DFT results

pristine (0001) facet of β-phase Si3N4, surface N atom (bonded to 3 Si; 0.4 Å below the adsorbate-free surface's top heavy atom) beside reacted CF4 (split into CF2 (on N) and 2 × F (on Si)), adsorption density 0.67 nm⁻²; r²SCAN on r²SCAN+rVV10 geometries (remark: the surface is metastable, as it has a lower form; other products may be lower); ground-state q_Bader(N) -2.23 e; atoms-in-molecules (AIM) charge on N with the core vacancy present and its charge counted -1.69 e
non-crystalline In–Ga–Zn oxide with [In]:[Ga]:[Zn] = 5:1:3, O atom (bonded to 4 In and 1 Zn; 3.61 Å from the defect) at interstitial H (charge -1; as a hydroxyl; nearest metals Ga at 2.3 Å, Zn at 2.4 Å, In at 2.7 Å, Zn at 2.8 Å and In at 2.9 Å); r2SCAN meta-GGA (remark: not checked against measurements; a learned potential made the glass; it may ionize in a larger cell; metals trap two of the electrons, and in HSE06 such forms are almost never as stable as charge +1; includes a lasting rearrangement of the glass; without the cell's charged background, about 0.2 eV higher per unit of positive charge; with the core hole its sign may differ); initial-state contribution to the O 1s binding energy shift from the average over O atoms in the defect-free film -0.03 eV; initial-state O 1s core-level binding energy shift relative to the same atom in the defect-free structure 0.04 eV
Ge(111), with one H on each top Ge atom, etch step (*Ge)GeHCl2 + H2O(g) → *GeH + GeHCl2(OH)(g) (H2O breaking the last Ge-Ge back bond), 1.25 nm² cell; r²SCAN+rVV10; r(Ge–H) (newly formed bond, product) 1.54 angstrom
AlClI2* → AlI2* + Cl* on D0₂₃-ZrAl3(110), Al-terminated; RPBE//rev-vdW-DF2; energy barrier for the surface reaction from the adsorbed initial state 0.08 eV; transition-state energy relative to the gas-phase reactant -1.45 eV
non-crystalline In–Ga–Zn oxide with [In]:[Ga]:[Zn] = 3:2:1, In atom (bonded to 6 O; 3.94 Å from the defect) at interstitial H (charge -1; as a hydroxyl; nearest metals Ga at 2.3 Å, Ga at 2.5 Å, In at 2.6 Å, In at 3.1 Å and In at 3.2 Å); HSE06 on r²SCAN geometries (remark: such values missed their lab check, which had only other elements; a learned potential made the glass; metals trap two of the electrons, and in HSE06 such forms are almost never as stable as charge +1; includes a lasting rearrangement of the glass); ¹¹⁵In NMR quadrupolar coupling parameter C_Q -194 MHz
gas-phase dissociative ionization e⁻ + MoCl4(thf)2 → MoCl3(thf)2⁺ + Cl + 2 e⁻, thf: tetrahydrofuran; PBE0-D3(BJ)//ωB97X-D3(BJ) (remark: not checked against measurements); thermodynamic energy threshold E_thr at 0 K 9.16 eV
HfZrO4 (space group Pc), vacancy of Hf, net spin 1 μB at charge -1 and 0 μB at charge -2; r2SCAN meta-GGA; total mass-weighted distortion ΔQ (-1/-2) 2.67 amu^½ Å; peak atomic displacement for the -1/-2 charge-state pair 0.25 angstrom
single Ga atom on suspended single-layer 1H-WS2 with one V_S in the top face, where the adatom comes to rest after approaching the upper face; r²SCAN+rVV10; d_min(Ga–S) 3.15 angstrom